formula, symmetry, case, method, remark, result
(001)-oriented monoclinic SrReO₃ surface, C2/m, 12.5 Å film, DFT (r2SCAN), -, mean distance to the nearest neighbour 1.996 Å; distance between the film's outermost nuclei 10.87 Å; shortest distance between two atoms 1.756 Å
Ti3Sn, -, "(110) film, about 10 Å thick, with Si for the outermost Sn", DFT (PBEsol), -, mean distance to the nearest neighbour 2.615 Å; height between the outermost atoms 7.814 Å; distance from a replaced site to the nearest atom of the rest of the film 2.700 Å
(010)-oriented orthorhombic TiW₂NbO₈ surface, Cmm2, 3.4 Å film, DFT (r2SCAN), -, mean distance to the nearest neighbour 1.924 Å; distance between the film's outermost nuclei 2.542 Å; shortest distance between two atoms 1.885 Å
MnCo5, P4/mmm, "(101) surface, 11.9 Å film", DFT (PBEsol), doubtful, mean distance to the nearest neighbour 2.392 Å; distance between the film's outermost nuclei 10.95 Å; shortest distance between two atoms 2.331 Å